Simulation summary

Task: estimate the DFT-PBEsol result for O$_6$Pb$_2$TiZr [Amm2].
Answer: orientationally averaged effective hole mass (harmonic average) 0.549 m0